formula, symmetry, functional, electron effective mass [m_0]
Cs4H2IBr, P2/m, r2SCAN+rVV10, 0.55
C15H19NO3S, P-1, r2SCAN+rVV10, 5.00
Li4BeCl6, Cc, r²SCAN, 0.53
Tl2H2F5, P-1, r²SCAN, 2.20
RbH2PO4, I-42d, r²SCAN, 0.50
TaTlRb2S4, I-4, r2SCAN+rVV10, 1.20
Mo2Tl3LiO8, P6_3mc, r²SCAN, 5.00
VZnCsCl6, C2, r2SCAN+U+rVV10, 26.00
YBiTe3, P21/m, r2SCAN+rVV10, 0.61
RbSbS2, P-1, r2SCAN+rVV10, 0.83
Cd2Rb3CsGe2, Pm, r²SCAN, 0.50
C15H14O4, P-1, r2SCAN+rVV10, 10.00
PaNa2S3, C2/m, r²SCAN, 8.70
Pb3Rb2Br8, C2/m, r2SCAN+rVV10, 0.57
C4H12Cl4N2Pt, Cmce, r2SCAN+rVV10, 0.89
CsNa2TlI4, P2/m, r2SCAN+rVV10, 0.60
K2C2O4·H2O, C2/c, r²SCAN, 5.90
Bi2SiO5, C2/c, r²SCAN, 0.97
Pu2TlBr6, P-31m, r2SCAN+rVV10, 48.00
pyrochlore Ca2Sb2O7, -, r²SCAN, 0.30
InScF6, R-3, r²SCAN, 0.72
RuCrF6, R-3, r2SCAN+U, 28.00
SeF, P1, r2SCAN+rVV10, 1.40
FeK5O4, Pbca, r2SCAN+U, 0.54
LiCaAs, Pnma, r²SCAN, 0.63
C4H5N, Pnma, r2SCAN+rVV10, 1.50
Rb3Bi2SbTe6, C2/m, r2SCAN+rVV10, 0.18
MgTe, I4/m, r2SCAN+rVV10, 0.26
CrBaSe2F, P2_1/m, r²SCAN, 0.97
Li2BaMgP2O8, P-3, r²SCAN, 0.50
AgRb2Cs3Cl6, C2/m, r2SCAN+rVV10, 0.46
3R-TaS2, -, HSE, 1.80